First-principles data

crystal; symmetry; case; theory; surface formation energy [J/m^2]
GeSiTi; C2/m, monoclinic; (100) surface plane, 6.9 Å thick film; CHGNet 0.3.0 (machine-learned potential); 0.89